Simulation summary

- intermetallic NbRu₅RhAl₅ (I-4m2, no. 119): SevenNet-l3i5 (machine-learned potential) GH 70.71 GPa, VRH Young's modulus 190.5 GPa, elastic stiffness constant C11 305.1 GPa, elastic stiffness constant C12 152.3 GPa, elastic stiffness constant C13 162.5 GPa, elastic stiffness constant C33 300.9 GPa
- Pb2CdNSb (P4/mmm): PET-OMat-S (machine-learned potential) GH 29.30 GPa, VRH Young's modulus 75.68 GPa, elastic stiffness constant C11 107.8 GPa, elastic stiffness constant C12 45.36 GPa, elastic stiffness constant C13 27.19 GPa, elastic stiffness constant C33 128.7 GPa
- Ga₄Al₃P₆As (R3m, no. 160): PET-OMat-S (machine-learned potential) GH 47.01 GPa, VRH Young's modulus 116.8 GPa, elastic stiffness constant C11 146.5 GPa, elastic stiffness constant C12 44.32 GPa, elastic stiffness constant C13 35.63 GPa, elastic stiffness constant C33 156.2 GPa
- GaP (Pa-3): r²SCAN GH 64.74 GPa, VRH Young's modulus 153.8 GPa, elastic stiffness constant C11 168.2 GPa, elastic stiffness constant C12 38.99 GPa, elastic stiffness constant C44 64.82 GPa [expt.: GaP (F-43m): shear modulus 56.5 GPa, Young's modulus 139 GPa (polycrystal, 298 K)]
- HfTiSb (hafnium titanium antimonide) (P-62m, no. 189): PET-OMAD-S (machine-learned potential) GH 45.35 GPa, VRH Young's modulus 121.2 GPa, elastic stiffness constant C11 182.3 GPa, elastic stiffness constant C12 82.32 GPa, elastic stiffness constant C13 109.4 GPa, elastic stiffness constant C33 143.6 GPa
- intermetallic Ir₇In (Fm-3m, no. 225): MACE-MPA-0 (machine-learned potential) GH 162.6 GPa, VRH Young's modulus 419.8 GPa, elastic stiffness constant C11 496.3 GPa, elastic stiffness constant C12 253.3 GPa, elastic stiffness constant C44 197.7 GPa, polycrystalline Poisson's ratio ν (Hill average) 0.291
- FePd5 (R32): PET-OMat-S (machine-learned potential) GH 48.51 GPa, VRH Young's modulus 129.2 GPa, elastic stiffness constant C11 201.5 GPa, elastic stiffness constant C12 112.0 GPa, elastic stiffness constant C13 72.84 GPa, elastic stiffness constant C33 229.4 GPa
- intermetallic TaV₃Pd₄ (Pmm2, no. 25): PET-OMat-S (machine-learned potential) GH 42.76 GPa, VRH Young's modulus 119.0 GPa, polycrystalline Poisson's ratio ν (Hill average) 0.391, speed of sound (longitudinal, polycrystalline) 4.772 km s⁻¹, S-wave velocity of the polycrystalline material 2.015 km s⁻¹, Debye temperature ΘD from the average sound velocity 275.3 K
- Cd₂HgS₃ (cadmium mercury sulfide) (P3m1, no. 156): PBEsol GH 17.04 GPa, VRH Young's modulus 46.79 GPa, elastic stiffness constant C11 90.51 GPa, elastic stiffness constant C12 50.08 GPa, elastic stiffness constant C13 44.16 GPa
- Mg₄SSe₂Te (Aem2, no. 39): PET-OMat-S (machine-learned potential) GH 16.04 GPa, VRH Young's modulus 42.89 GPa, maximum phonon frequency at Γ (simulation cell) 315.6 cm⁻¹, relative energy vs. I-42m ordering 5.193 meV atom⁻¹, polycrystalline Poisson's ratio ν (Hill average) 0.337, speed of sound (longitudinal, polycrystalline) 4.571 km s⁻¹
- intermetallic PtCoSn (C2/m, no. 12): MACE-MPA-0 (machine-learned potential) GH 46.97 GPa, VRH Young's modulus 128.6 GPa, polycrystalline Poisson's ratio ν (Hill average) 0.368, speed of sound (longitudinal, polycrystalline) 4.140 km s⁻¹, S-wave velocity of the polycrystalline material 1.889 km s⁻¹, Debye temperature ΘD from the average sound velocity 253.3 K
- intermetallic TaAu₃ (I4/mmm, no. 139): PET-OMAD-S (machine-learned potential) GH 45.92 GPa, VRH Young's modulus 128.0 GPa, elastic stiffness constant C11 263.9 GPa, elastic stiffness constant C12 143.7 GPa, elastic stiffness constant C13 195.8 GPa, elastic stiffness constant C33 218.2 GPa
- intermetallic Ta₃W₂Mo₄ (P-3m1, no. 164): EAM (force field) GH 107.7 GPa, VRH Young's modulus 282.0 GPa, elastic stiffness constant C11 393.9 GPa, elastic stiffness constant C12 176.7 GPa, elastic stiffness constant C13 170.4 GPa, elastic stiffness constant C33 396.5 GPa
- LiGeP (P6₃mc, no. 186): PET-MAD-S 1.6 (machine-learned potential) GH 27.49 GPa, VRH Young's modulus 68.90 GPa, elastic stiffness constant C11 122.3 GPa, elastic stiffness constant C12 25.85 GPa, elastic stiffness constant C13 30.07 GPa, elastic stiffness constant C33 45.68 GPa
- ZnCoCr₃AlSe₈ (R3m, no. 160): MACE-MPA-0 (machine-learned potential) (remark: not the ground state) GH 28.05 GPa, VRH Young's modulus 73.89 GPa, elastic stiffness constant C11 110.1 GPa, elastic stiffness constant C12 51.22 GPa, elastic stiffness constant C13 43.38 GPa, elastic stiffness constant C33 109.3 GPa
- ordered Si₀.₅Sn₀.₅ (P3m1, no. 156): r²SCAN GH 41.74 GPa, VRH Young's modulus 102.7 GPa, elastic stiffness constant C11 124.8 GPa, elastic stiffness constant C12 38.64 GPa, elastic stiffness constant C13 26.35 GPa